Simulation summary

bare Ru(0001), band of the antisymmetric stretch of H bonded to B and Ru (mixed with the symmetric stretch of H bonded to B and Ru; the lower in wavenumber of 2 such; one mode per cell) at the reacting site after the step BH3 → BH2* + H*, 1.0 nm² cell by r²SCAN+rVV10 (remark: not checked against measurements; the product may have lower forms) -> out-of-plane IR intensity per cell 0.0 km/mol
clean GaAs(110) with adsorbed SiH₂I₂, associative (non-dissociative) adsorption at 0.74 nm⁻² by HSE06-D3//r²SCAN+rVV10 (remark: the same calculation in r2SCAN+rVV10 missed its lab check; at best metastable, as a reacted form is lower in r2SCAN+rVV10) -> ΔE_ads (negative means binding) -1.21 eV
3C-SiC (space group F-43m), Fe on Si's site, 3C polytype, charge +1, spin 1/2, about D2d symmetry, nucleus: Fe with 4 C at 1.89 to 1.90 Å, part of the defect and with the most spin by DFT-HSE06 (remark: transition-metal guests' couplings missed their lab check; the ground state is unsure; may be spin-contaminated; the orbital term is left out, and may be large) -> principal component of the ⁵⁷Fe hyperfine tensor (smallest in absolute value) -27.6 MHz, ⁵⁷Fe hyperfine coupling constant A2 (principal values A1, A2, A3 in order of magnitude) -27.6 MHz, ⁵⁷Fe HFC tensor eigenvalue of greatest magnitude 36.8 MHz, core-electron contribution to the iron-57 contact hyperfine constant -58.1 MHz
β-ZrF₄(100) carrying one extra ZrF₄ formula unit, ligand transfer F* + SiCl3(CH3) → Cl* + SiFCl2(CH3), which hands Cl to the added Zr atom (originally bonded to 6 F), periodic surface cell, 1.54 nm² in area by r²SCAN+rVV10 -> r(Cl-Zr) at the TS, bond formed 2.54 Å, r(Si-F) at the TS, bond formed 1.85 Å, r(Si-Cl) at the TS, bond broken 2.38 Å, r(F-Zr) at the TS, bond broken 2.10 Å, lower bound on the barrier's imaginary frequency along the reaction coordinate at the transition state 75 cm-1
a-InGaO (In:Ga = 1:1), O atom (bonded to 1 In and 2 Ga; 2.85 Å from the defect) at an O vacancy holding one H (charge -1; as H on metal; the missing O was bonded to 2 In and 1 Ga; nearest metals Ga at 1.9 Å, In at 2.3 Å, In at 2.5 Å, In at 3.6 Å and Ga at 3.7 Å) by HSE06 on r²SCAN geometries (remark: such values missed their lab check; a learned potential made the glass; it may ionize in a larger cell; metals trap two of the electrons, and in HSE06 such forms are almost never as stable as charge +1) -> ¹⁷O quadrupolar coupling constant C_Q 4.31 MHz
bilayer of HfSSe (S-Hf-Se from the bottom) on HfSSe (Se-Hf-S from the bottom) in AcB BcA stacking, atomic planes listed from the bottom, A/B/C for anions and a/b/c for cations by DFT (LDA) (remark: not checked against measurements) -> energy relative to AcB CaB stacking 46.32 meV per unit cell, vdW gap d_vdW (atomic plane to atomic plane) 3.372 Å
cubic BAs (space group F4̄3m), Sr_B by DFT-HSE06 -> nearest-neighbor Sr-As distance (charge state +1) 2.52 Å, Δr(Sr) from the lattice site, q = +1 0.97 Å, nearest-neighbor Sr-As distance (charge state 0) 2.56 Å, Δr(Sr) from the lattice site, q = 0 0.95 Å, nearest-neighbor Sr-As distance (charge state -1) 2.61 Å, Δr(Sr) from the lattice site, q = -1 0.95 Å
amorphous InGaZnO_x (In/Ga/Zn molar ratio 2/1/2), Ga atom (bonded to 4 O at 1.84 to 1.90 Å), melt-quench model no. 5, without defects by HSE06 on r²SCAN geometries (remark: such values missed their lab check; a learned potential made the glass) -> ⁷¹Ga QCC (C_Q) 24.2 MHz
diffusion of the interstitial O along the Σ5 (310)[001] symmetric tilt grain boundary in θ-CuAl2 by RPBE (remark: not checked against measurements) -> defect segregation energy with respect to bulk CuAl₂ (negative = bound) -0.16 eV
Cs adatom on free-standing 1H-MoS₂ monolayer with a θ = 21.8° 5-7 tilt GB featuring S-S bonds by rev-vdW-DF2 on r²SCAN+rVV10 geometries (remark: not checked against measurements) -> through-sheet diffusion barrier from where the atom lands 9.44 eV
pyridine adsorbate on a bare Au(111) slab, associative (non-dissociative) adsorption at 0.86 nm⁻² by r²SCAN+rVV10 (remark: the real surface's reconstruction is left out) -> net Bader charge of the adsorbate 0.14 e, adsorption-induced work function change -1.38 eV
V_Ga near the interface of pseudomorphic Al₀.₅Ga₀.₅N on GaN(0001), GaN side of interface 2, the N-face (0001̄) of GaN facing Al₀.₅Ga₀.₅N, 4.2 Å in, 4 N neighbours by DFT-HSE06 (remark: one site in one model; the defect moves or rebonds away from this site; this method missed its lab check) -> trap energy ET − EV for the +3/0 transition, with respect to the Al₀.₅Ga₀.₅N valence band 1.12 eV, trap depth below the Al₀.₅Ga₀.₅N conduction band edge, +3/0 transition 3.03 eV
one rhodium atom incorporated substitutionally on the silicon sublattice of TiSi₂ (C54 phase) 0.5 Å below the Si/Ti-terminated (131) surface, c > b > a cell setting by r²SCAN+rVV10 on rescaled rev-vdW-DF2 geometries (remark: the same calculation in rev-vdW-DF2 missed its lab check on pure metals; metastable, as a structure with a displaced host atom lies lower) -> substitutional formation energy E_form (Rh supplied by solid rhodium, Si removed to solid silicon) -0.10 eV, segregation energy relative to the equivalent site 4.6 Å below the surface (negative if this site is favored) -1.15 eV
NH₂-functionalized reconstructed α-cristobalite SiO₂(101) after adsorbing 1.2 HCl per square nanometre, periodic surface cell, 1.63 nm² in area by r²SCAN+rVV10 (remark: the surface is metastable, as it has a lower form) -> number of cleaved back bonds in the supercell 0
hydroxylated β-Ga2O3(010), with 5.8 terminal OH and 5.8 bridging OH per nm², surface Ga atom (bonded to 4 O, and to O of the adsorbate; 1.9 Å below the adsorbate-free surface's top heavy atom) beside the adsorbed product of the step OH* + EtOH → OEt* + H2O, coverage 0.73 per nm² by r²SCAN on r²SCAN+rVV10 geometries (remark: the product may have lower forms) -> atoms-in-molecules (AIM) charge on Ga in the ground state 1.95 e, q_Bader(Ga) with the core hole (hole charge included) 2.34 e
wurtzite GaN (space group P6₃mc), (Al_Ga–Mn_Ga) defect complex, charge -1, spin 5/2, about C1 symmetry, nucleus: N with 3 Ga at 1.90 to 1.91 Å and 1 Mn at 2.08 Å, 2.08 Å from the atom with the most spin by r²SCAN on HSE06 geometries (remark: in a test radical the isotropic part was over 25% off the all-electron value) -> a_iso(¹⁴N) 2.30 MHz, dipolar hyperfine coupling T of ¹⁴N (A∥ = A_iso + 2T) 0.35 MHz
amorphous InGaZnO_x (In/Ga/Zn molar ratio 2/3/1), O atom (bonded to 2 In and 1 Ga; 2.99 Å from the defect) at interstitial H (charge +1; as a hydroxyl; nearest metals Ga at 2.4 Å, In at 2.5 Å, Ga at 2.5 Å, Ga at 2.8 Å and Ga at 3.0 Å) by HSE06 on r²SCAN geometries (remark: such values missed their lab check; a learned potential made the glass; includes a lasting rearrangement of the glass) -> ¹⁷O quadrupolar coupling constant C_Q 6.27 MHz
Mo3Si (space group Pm-3n), Sb migration by the vacancy mechanism, on Mo's site, paired with a vacancy of Mo, rich limits set by the pure elements or spontaneous vacancies, ignoring other compounds by optB86b-vdW on r²SCAN geometries (remark: the same calculation in r2SCAN missed its lab check; an upper bound; diffusion in real samples may be far faster) -> activation energy for diffusion including vacancy formation in the molybdenum-rich limit 3.47 eV, activation energy for diffusion including vacancy formation in the silicon-rich limit 3.06 eV
t-ZrO₂(100) (space group P42/nmc) between Ta-terminated TaN(111) electrodes in short circuit, 8-cation-plane film at the polar phase's lattice, pseudocubic indices, 4-fold axis in-plane ∥ the polar phase's long axis, rock-salt TaN strained to fit the film, abrupt single-domain by RPBE on r²SCAN+rVV10 geometries (remark: the same calculation in HSE06 missed its lab check; an electrode reconstructed; a band edge may be pinned at the Fermi level) -> electron barrier height averaged over both interfaces 0.39 eV, average p-type Schottky barrier height of the two interfaces 3.75 eV
luzonite Ga₃AlAs₄, Oᵢ, alloy with ordered site occupancies by DD-RSH-CAM (remark: a lower state may be missing; this method missed its lab check) -> maximum stable charge state, q_max 0.00 e, lowest stable charge state -2 e
hydroxylated α-Al2O3(0001), with 15.3 bridging OH per nm², band of the bend of OH bonded to two Al (the higher in wavenumber of 2 such; 5 modes per cell) at the reacting site before the step O-H* + Ru(EtCp)2 → O-Ru(EtCp)* + EtCpH, 1.4 nm² cell by DFT-PBEsol (remark: not checked against measurements; rough, from few k-points) -> IIR per cell (in-plane, x + y) 800 km/mol
substitutional Ti on the W site in freestanding 2H-WTe₂ monolayer by DFT-HSE06 (remark: not checked against measurements) -> E^f[D^0] with hcp Ti and bcc W as reservoirs -1.15 eV
tetragonal (P42/nmc) HfO2 with Ca on 3.12% of the cation sites and Ta on 6.25% of the cation sites, stress-free, one quasi-random Hf29Ta2CaO64 cell by r²SCAN+rVV10 (remark: this method missed its lab check; the tetragonal cell is distorted, and is tetragonal only on average) -> ΔE relative to the polar Pca2_1 phase 55.2 meV per formula unit
perovskite BaZrO3 with 1 Zr for Ba and 1 Ba vacancy in 8 formula units, lowest arrangement found, stress-free, space group Pmm2, pseudocubic axes a ≤ b ≤ c by DFT-PBEsol (remark: the same calculation in r2SCAN+rVV10 missed its lab check; the cell is polar, so this may be a frozen ferroelectric's response) -> soft TO mode frequency for E ∥ a 227 cm-1, frequency of the soft mode polarized along b 216 cm-1, soft-mode frequency along the c axis 62 cm-1, fraction of the a-axis ionic permittivity due to the soft mode 0.27, Δε_soft/ε_ion along b 0.26, soft-mode dielectric strength normalised to the sum over all polar phonons (E ∥ c) 0.20